Computed values

## bare Co(0001), reaction Ru(tmm)(CO)3 → C7H5O3Ru* + H* (by C-H scission; Ru(tmm)(CO)3 = tricarbonyl(trimethylenemethane)ruthenium) at a full inhibitor layer of acetylacetone (enol) (bound by Hacac → C5H7O2* + ½ H2; 2.7 per nm²), less one molecule per cell,, 1.47 nm² cell
r2SCAN+rVV10 results
remark: an unconfirmed saddle; the inhibitors move aside, over an unknown barrier
Bader charge of the reacting Co atom at the transition state: 0.07 e
Bader charge of the reacting C atom at the transition state: -0.42 e
Bader charge of the reacting H atom at the transition state: -0.10 e

## gas-phase ion-pair formation e⁻ + AlMe2(iPr) → AlMe(iPr)⁺ + CH3⁻ + e⁻
CCSD(T)//ωB97X-D3(BJ) results
remark: not checked against measurements
thermochemical threshold Eth(0 K): 9.54 eV

## the aqueous cleavage of the Ge-Ge bond of GeHF2-GeH3 (a cluster model of germanium) by F⁻, 3 further explicit waters, etchant at 1 mol/L, associative path
r2SCAN-D4/SMD//B3LYP-D4 results
remark: this method missed its lab check
relative Gibbs energy of the pre-reactive complex (25 °C, separated reactants as zero): 33.6 kJ mol⁻¹
Gibbs free energy at 25 °C of adduct intermediate Int1 referenced to the infinitely separated reactants: 4.5 kJ mol⁻¹
G(TS2) − ΣG(isolated reactants) for the Ge–O bond-forming step at 25 °C: 54.5 kJ mol⁻¹
relative Gibbs energy of the adduct INT2 (25 °C, separated reactants as zero): 47.0 kJ mol⁻¹
Gibbs energy of the third transition state relative to the separated reactants (Ge-Ge breaks, 25 °C): 113.9 kJ/mol
G(Int3) − G(separated reactants) at 25 °C (Int3: bond cleaved, new group on the centre): 98.8 kJ mol⁻¹

## extra H atom at an interstitial site in an W(110)/a-HfO2/W(110) sandwich, 8.7 Å from the outer electrode plane, interface 1, amorphous HfO2 region, 8.8×10¹³ per cm²
LAK results
remark: one site in one model; includes a wider rearrangement of the stack; only one void was searched; not checked against measurements
defect formation energy for electrons exchanged with the electrode Fermi level, with respect to H2 molecules: 0.13 eV

## *SiH2I → *SiHI + *H over Cu(111)
optB88-vdW//rev-vdW-DF2 results
remark: the same calculation in rev-vdW-DF2 missed its lab check
intrinsic activation energy of the surface step, from the adsorbed reactant: 0.77 eV

## HfZrO4 (HZO) (#7), V_Zr, polar orthorhombic phase, Hf and Zr in alternate (001) planes, charge -3, spin 1/2, about C1 symmetry, nucleus: Hf with 7 O at 2.01 to 2.31 Å, 4.17 Å from the atom with the most spin
HSE06 results
remark: this charge is never the stable one; the isotropic part lacks core polarization
¹⁷⁷Hf A-tensor eigenvalue of smallest magnitude: 14.5 MHz
intermediate-magnitude principal value of the ¹⁷⁷Hf hyperfine tensor: 14.7 MHz
¹⁷⁷Hf A-tensor eigenvalue of largest magnitude: 23.7 MHz

## amorphous SiO2 with 4.1 OH per nm², C atom (in a molecule with no bond to the surface; bonded to 3 F and C; one of 2 alike) of intact adsorbed hexafluoroacetylacetone (enol), coverage 0.69 per nm²
r2SCAN+rVV10 results
remark: one small patch, and a learned potential made the glass; the surface is metastable, as it has a lower form
shortest C–F bond: 1.33 Å
length of the longest carbon–fluorine bond: 1.34 Å
internuclear distance of the carbon-carbon bond: 1.52 Å
height relative to the topmost heavy atom of the surface before adsorption: 2.2 Å

## single Bi atom adsorbed on a suspended 2H-MoTe2 monolayer
HSE06 results
remark: lacks dispersion, which matters here; such sites, shapes and spins missed their lab check
separation between the Bi atom and its closest neighbour, Te, for q = 0: 3.77 Å
height of bismuth above the surface atomic plane of the 2D layer (charge state 0): 3.17 Å
net Bader charge of Bi in the 0 charge state: 0.06 e

## PtSi (Pnma), jump of one host Si atom into a neighboring Si vacancy, 3.56 Å jump with fractional vector 0.14, -0.5, -0.5
RPBE + a wind-force scattering model results
remark: the same calculation in r2SCAN missed its lab check; the crystal distorts easily, so it may depend on the cell; its sign is often wrong in transition metals
wind effective valence times resistivity, K, with the current parallel to the atomic jump (negative sign for a wind force along the electron flow): -63 μΩ·cm

## S⁻ + CrS2⁺ (rearranged) ion-pair channel of gas-phase CrS3 under electron impact
CCSD(T)//ωB97X-D3(BJ) results
remark: not checked against measurements; some of this molecule's thresholds have a large triples correction
thermochemical threshold Eth(0 K): 8.33 eV

## aqueous equilibrium [Hf(H2O)8]⁴⁺ + Cl⁻ ⇌ [HfCl(H2O)7]³⁺ + H2O
r2SCAN-D4/SMD//B3LYP-D4 with 12 explicit outer waters results
remark: the same calculation in ωB97M-V/SMD missed its lab check; the method's mean absolute error on like measurements is 1.9 log units
log K for binding at 25 °C: -6.1

## SiHF3 adsorbed on Si-terminated NiSi2(111)
detailed balance with unit sticking on optB88-vdW//rev-vdW-DF2 results
remark: the same calculation in rev-vdW-DF2 missed its lab check on binding energies
log10 k_des (s⁻¹) at 200 °C: 12.8
log10 k_des (s⁻¹) at 300 °C: 13.1
log10 k_des (s⁻¹) at 400 °C: 13.3

## Σ51 (117)[1-10] symmetric tilt grain boundary in CsCl-type NiAl
LAK + Landauer transport results
remark: the same calculation in r2SCAN missed its lab check on pure metals' clean boundaries
AR: 0.524 fΩ m²
mean reflection coefficient for electrons: 34.0 %
Landauer G/A: 0.6489 ×10¹⁵ S/m²

## ZnInGaO4 (R3m), As on Zn's site, ordered model, charge +3, no free-carrier scattering, 1e20 defects/cm³, averaged over directions
HSE06 (partly with r2SCAN force constants) + T-matrix and Boltzmann transport results
remark: the same calculation in r2SCAN missed its lab check on dopants that give free carriers; the defect's scattering is probably a little low; the real, disordered material conducts heat much less well
kL (T = 300 K, boundary scattering length 20 nm): 4.49 W/(m·K)
kL (T = 300 K, boundary scattering length 100 nm): 7.06 W/(m·K)
kL (T = 300 K, boundary scattering length 1000 nm): 11.4 W/(m·K)

## bare RuAl(110), C atom (in CO; bonded to O, and to 2 Ru and Al of the surface) of reacted Cr(CO)6 (split into C5CrO5 (on Al and Ru) and CO (on Al and Ru)), coverage 1.00 per nm²
RPBE ΔSCF on r2SCAN+rVV10 geometries results
remark: not checked against measurements; other products may be lower
C 1s CLS with the bare substrate's work function added, vs. gaseous Cr(CO)6 (C site bonded to O and Cr): -3.24 eV

## Ce-substituted Pca2₁ Hf0.5Zr0.5O2, 6.25% of cation sites, biaxially strained (-3%) (001) film, single Hf15Zr15Ce2O64 SQS, coherent polarization reversal through the tetragonal structure
r2SCAN results
remark: not checked against measurements
energy barrier for polarization reversal: 53.7 meV per formula unit
energy difference between the reversed and initial states at fixed dopant positions: 2.7 meV per formula unit
ferroelectric polarization Ps along c, half of the total reversal 2P_s: 59.1 μC/cm²

## zinc-blende GeSi, C_Si, ordered host, 1×10²⁰ defects per cm³ in charge state 0
r2SCAN + T-matrix and Boltzmann transport results
remark: this method missed its lab check; the real, disordered material conducts heat much less well
lattice thermal conductivity at 300 K with defect scattering from the mass difference only: 121 W/(m·K)
lattice thermal conductivity at 300 K with defect scattering from force-constant changes only: 92.7 W/(m·K)

## a-InGaZnO (In:Ga:Zn = 5:1:3), O atom (bonded to 1 In, 1 Ga and 2 Zn at 1.85 to 2.30 Å), sample 2, generated by quenching, no defect introduced
LAK on r2SCAN geometries results
remark: such values missed their lab check; a learned potential made the glass
nuclear quadrupole coupling constant C_Q of ¹⁷O: 3.82 MHz

## gas-phase electron-impact dissociative ionization e + SiHF2Cl → SiF2Cl⁺ + H + 2e
PBE0-D3(BJ)//ωB97X-D3(BJ) results
remark: not checked against measurements
thermochemical threshold Eth(0 K): 12.59 eV

## intralayer Ga interstitial in free-standing monolayer GaS
r2SCAN+rVV10 results
remark: the same atoms are lower as another defect; such values missed their lab check
(1+/0) donor level above the valence band: 1.38 eV
(1+/0) donor level below the conduction band: 1.43 eV
absolute (+1/0) transition level (vacuum level = 0): -5.11 eV
(0/1-) acceptor level above the valence band: 2.00 eV
(0/1-) acceptor level below the conduction band: 0.80 eV
absolute (0/-1) transition level (vacuum level = 0): -4.49 eV

## bare Ru(0001), reaction Hf(OtBu)4 → C16H35HfO4* + H* (by C-H scission; Hf(OtBu)4 = tetrakis(tert-butoxo)hafnium) at a full inhibitor layer of butanethiol (bound by BuSH → C4H9S* + ½ H2; 5.7 per nm²), 1.57 nm² cell, gas at 10 Pa
transition-state theory on optB88-vdW//r2SCAN+rVV10 results
remark: not checked against measurements; from a constrained structure, not a true saddle; the final products' energy is unknown; the inhibitors move aside, over an unknown barrier; with estimated vibrations
log10 of the net rate per site in s⁻¹ at 150 °C, ignoring competing reactions: -51.0
log10 of the net rate per site in s⁻¹ at 250 °C, ignoring competing reactions: -42.4
log10 of the net rate per site in s⁻¹ at 350 °C, ignoring competing reactions: -36.5

## atomic Cl adsorbed on the clean ZrN(100) surface, adsorbate loading of 0.73 per nm²
r2SCAN+rVV10 results
remark: this method missed its lab check; the program warned about an electronic state
adsorption energy, defined as E(adsorbate/surface) − E(surface) − E(free adsorbate): -4.91 eV
adsorption energy E_ads, with ½ E(Cl2) as the adsorbate reference: -3.60 eV

## Al (aluminum) (#225), cleavage fracture on (311) planes, cut across the 1.20 Å interlayer gap
r2SCAN results
tensile stress across the cleavage plane when rigidly opened by 1.4 Å: 7.77 GPa
tensile stress across the cleavage plane when rigidly opened by 1.9 Å: 4.72 GPa
tensile stress across the cleavage plane when rigidly opened by 2.6 Å: 2.31 GPa
tensile stress across the cleavage plane when rigidly opened by 3.6 Å: 0.77 GPa

## α-titanium (#194), Sb_Ti
PBEsol results
remark: this method missed its lab check
formation energy change ΔE_form for a -1.5% hydrostatic change in cell volume: 33 meV
formation energy change ΔE_form for a +1.5% hydrostatic change in cell volume: -31 meV
ΔEf at -2% biaxial strain in the (001) plane: 16 meV
ΔEf at +2% biaxial strain in the (001) plane: 12 meV
formation energy relative to the unstrained crystal at -1% strain under [100] uniaxial stress: -2 meV
formation energy relative to the unstrained crystal at +1% strain under [100] uniaxial stress: -1 meV

## GaN (gallium nitride), K_Ga, M_tot = 2 μ_B at q = 0, M_tot = 1 μ_B at q = -1
DD-r2SCAN results
remark: the spin is unsure; from an extrapolated curve; such barriers missed their lab check, and real ones can be far lower
classical electron-capture energy barrier from the crossing of the configuration-coordinate curves, initial charge 0: 0.88 eV
ΔEb for hole capture, q = -1 (classical, from potential energy curves along the configuration coordinate): 0.34 eV

## a-InGaZnO (In:Ga:Zn = 1:3:2), O atom (bonded to 1 In, 1 Ga and 1 Zn; 2.86 Å from the defect) at an O vacancy (charge 0; the missing O was bonded to 3 Ga; nearest metals Ga at 1.4 Å, Ga at 1.6 Å, Ga at 3.3 Å, Zn at 3.3 Å and Zn at 3.3 Å)
HSE06 on r2SCAN geometries results
remark: such values missed their lab check; a learned potential made the glass
nuclear quadrupole coupling constant C_Q of ¹⁷O: 4.16 MHz

## a 2-atom Rh cluster on bare α-MoO3(010), unreacted with the surface
rev-vdW-DF2 results
remark: the same calculation in r2SCAN+rVV10 missed its lab check; an atom lies within the surface
energy of the heaped or upright form less the flat-lying form: 0.28 eV

## wurtzite GaN carrying Mg on the cation sublattice at 4.17% site occupancy and O on the anion sublattice at 4.17% site occupancy, stress-free, single Ga46Mg2N46O2 special quasirandom structure, lowest-barrier path found without constraints for polarization reversal in 48 formula units
HSE06 on r2SCAN+rVV10 geometries results
remark: not checked against measurements
energy barrier for polarization reversal: 104.2 meV per formula unit

## clean Si(100)-p(2×2) with buckled dimers, C atom (bonded to O and Co; one of 2 alike) of intact adsorbed Co(CO)3(NO), coverage = 0.85/nm2
r2SCAN ΔSCF on r2SCAN+rVV10 geometries results
remark: its lab check passed, but had no case like this; less sure, as electrons probably drifted into a level that the hole pulls down
C 1s core-level binding energy (CLBE, from the surface's pre-adsorption vacuum level, aligned to one measured peak): 291.60 eV

## AlFI2(ads) on IrAl(110) with Al/Ir termination
rev-vdW-DF2 results
remark: some starts fell apart, so it may be short-lived
smallest bond length between Al of the adsorbate and Ir of the surface: 2.40 Å
d_min(Al_ads-Al_surf): 3.12 Å
smallest bond length between I of the adsorbate and Ir of the surface: 2.77 Å
smallest bond length between I of the adsorbate and Al of the surface: 3.22 Å
Al–F bond length in the adsorbate: 1.67 Å
longest intra-adsorbate Al-I bond length: 2.93 Å

## clean TiN(100), reaction Ru(tmm)(CO)3 → Ru(tmm)(CO)2* + CO* (Ru(tmm)(CO)3 = tricarbonyl(trimethylenemethane)ruthenium) at a full inhibitor layer of butanal (bound by butanal → C4H7O* + ½ H2; 5.6 per nm²), in-plane cell area 1.78 nm², pressure of the gas 10 Pa
transition-state theory on optB88-vdW//r2SCAN+rVV10 results
remark: not checked against measurements; a higher saddle may lie on the way; from a constrained structure, not a true saddle; its electronic state is in doubt; the inhibitors move aside, over an unknown barrier; the product can fall back, so it assumes a further step that takes 1 s; with estimated vibrations
log10 of the net rate per site in s⁻¹ at 150 °C, ignoring competing reactions: -23.8
log10 of the net rate per site in s⁻¹ at 250 °C, ignoring competing reactions: -20.4
log10 of the net rate per site in s⁻¹ at 350 °C, ignoring competing reactions: -19.2

## monoclinic ZrO2 (P21/c), C on O's site next to N on O's site, in its lowest form at each charge
DD-r2SCAN results
remark: the supercell may bias an open shell's anisotropy; not checked against measurements
lowest principal value of the defect elastic dipole, q = +2, Fermi energy at the valence-band maximum (expansion positive): -0.4 eV
middle of the three eigenvalues of the elastic dipole P, charge state q = +2, Fermi level pinned at the VBM, P > 0 for expansion: 1.8 eV
highest elastic dipole principal value for the defect with charge +2, Fermi level at the top of the valence band (expansion positive): 7.1 eV